[GGA-PBEsol] In6Au7Sb2 (space group P-3m1), neutral oxygen at an interstitial site, 45-atom cell: density of states within about 0.4 eV of the Fermi level = 0.349 states/eV per atom
[PBEsol+DMFT] Hf2Ni2Ga (space group P4/mbm): largest lasting moment of a d shell in the paramagnet = 0.036 μB, largest instantaneous moment of a d shell = 1.032 μB, mass enhancement of the quasiparticles = 1.079
[DFT-LDA] La2AlSi (space group Amm2): density of states within about 0.4 eV of the Fermi level = 0.878 states/eV per atom
[DFT-LDA] CoMn2V (space group Fm-3m), (110) facet, 8.0 Å film (remark: doubtful): work function = 4.5 eV
[r²SCAN] InPd2Hf (space group P4/mmm): energy of formation = -0.7 eV per atom
[r2SCAN+rVV10] Pd9MnTi2 (space group P4/mmm), manganese-site rhenium, 1 in 4: substitution energy = 2.2 eV
[HSE] Cu3Pd5AgY9 (space group Cm), far pair: density of states within about 0.4 eV of the Fermi level = 0.553 states/eV per atom
[r²SCAN] Ta2RuCo5 (space group Cmmm): lattice constant a = 7.303 Å, lattice constant b = 7.322 Å, lattice constant c = 3.649 Å
[HSE] Zn4Cd3Te7 (space group P1), cadmium-site bismuth (site 2 of 3), 1 in 6: calculated widest gap near the Fermi level = 0.832 eV, calculated gap between filled and empty levels = 0.000 eV
[GGA-PBEsol] GaY8Te4S3 (space group R-3m), neutral yttrium vacancy (3-fold site), 32-atom cell: density of states within about 0.4 eV of the Fermi level = 0.376 states/eV per atom
[GGA-PBEsol] SnPt2U2 (space group P4/mbm): density = 15.44 g/cm³, mean distance to the nearest neighbour = 2.841 Å, lattice constant a = 7.624 Å, lattice constant c = 3.646 Å, mean distance from Pt to its 9 nearest neighbours = 2.914 Å
[r²SCAN] FeRuBa2O6 (space group Fm-3m), oxygen-site nitrogen, 1 in 24 (remark: not the ground state; doubtful): substitution energy = 3.7 eV
[DFT-LDA] Co2Rh (space group Fd-3m): density of states within about 0.4 eV of the Fermi level = 1.389 states/eV per atom, largest spin moment on one atom = 1.781 μB
[r²SCAN] L12 Ni3Si, silicon-site beryllium, 1 in 8: density of states within about 0.4 eV of the Fermi level = 0.711 states/eV per atom
[GGA-PBEsol] CdPb2S2Se (space group P1), (010) facet, 4.2 Å film: ionization potential = 5.1 eV
[HSE] Al6Ni3CoW6 (space group P-6): calculated band gap = 0.0 eV